{"compound": "AuSb3", "space_group": "R-3m", "method": "r²SCAN+rVV10", "net magnetization [μB/atom]": 0.0}